First-principles data

| Formula | Case | Theory | Remark | Result |
|---|---|---|---|---|
| clean TiN(100) surface | reaction [C2H3O2]* + Ru(EtCp)(NC4H4) → EtCp* + [C2H3O2]Ru(NC4H4)* (Ru(EtCp)(NC4H4) = (ethylcyclopentadienyl)(pyrrolyl)ruthenium) at a full inhibitor layer of acetic acid (bound by AcOH → C2H3O2* + ½ H2; 5.6 per nm²), lateral cell area 1.78 nm², under 10 Pa of gas | transition-state theory on optB88-vdW//r2SCAN+rVV10 | not checked against measurements; from a constrained structure, not a true saddle; its electronic state is in doubt; with estimated vibrations | log10 of the rate constant of the reaction from the adsorbed state in s⁻¹ (250 °C) -36.0 |
| monoclinic HfO2(001) (aminated, bridging NH2: 3.8 nm⁻², bridging OH: 3.8 nm⁻²) | reaction O-H* + Ru(tmm)(CO)3 → O-Ru(CO)3(tmm·H)* (Ru(tmm)(CO)3 = tricarbonyl(trimethylenemethane)ruthenium), lateral cell area 1.06 nm², under 10 Pa of gas | transition-state theory on r2SCAN+rVV10 | this method missed its lab check on sticking probabilities; a lower path may exist; a lower, reacted state exists; crowded by its periodic images; the slab has a lower form; with estimated vibrations | log10 of the prefactor of the reaction from the adsorbed state in s⁻¹ (250 °C) 13.6; log10 of the rate constant of the reaction from the adsorbed state in s⁻¹ (250 °C) -10.3 |
| amorphous SiO2 with 4.1 F per nm² | (1-ethyl-1,4-cyclohexadiene)(ethylbenzene)ruthenium adsorbed, 1.45 nm² cell, gas at 10 Pa | transition-state theory on r2SCAN+rVV10 | not checked against measurements; crowded by its periodic images; one patch of a glass that a learned potential made; the slab has a lower form | log10 of the equilibrium fractional coverage by the intact molecule, ignoring reactions (250 °C) -7.1 |
| bare W(110) | reaction Al(iBu)3 → Al(iBu)2* + iBu* (Al(iBu)3 = triisobutylaluminium) at a full inhibitor layer of aniline (bound by aniline → C6H6N* + ½ H2; 2.7 per nm²), 1.48 nm² cell, gas at 10 Pa | transition-state theory on optB88-vdW//r2SCAN+rVV10 | not checked against measurements; an unconfirmed saddle; with estimated vibrations | log10 of the rate constant of the reaction from the adsorbed state in s⁻¹ (250 °C) -18.6 |
| clean ruthenium (0001) surface | RuO4 adsorbed on a full inhibitor layer of butanoic acid (bound by nPrCOOH → C4H7O2* + ½ H2; 6.3 per nm²), lateral cell area 1.57 nm², under 10 Pa of gas | transition-state theory on rev-vdW-DF2//r2SCAN+rVV10 | not checked against measurements; it binds more strongly between the inhibitors; the adsorbed precursor is ionized, so this holds only at about one per cell; with estimated vibrations | log10 of the equilibrium fractional coverage by the intact molecule, ignoring reactions (250 °C) -5.3 |
| clean copper (111) surface | Si(NCO)4 adsorbed on a full inhibitor layer of aniline (bound by aniline → C6H6N* + ½ H2; 5.4 per nm²), less one molecule per cell,, surface cell area 1.48 nm² | transition-state theory on optB88-vdW//r2SCAN+rVV10 | not checked against measurements; with estimated vibrations | log10 of the rate constant of molecular desorption in s⁻¹ (150 °C) 11.8; log10 of the rate constant of molecular desorption in s⁻¹ (250 °C) 13.0 |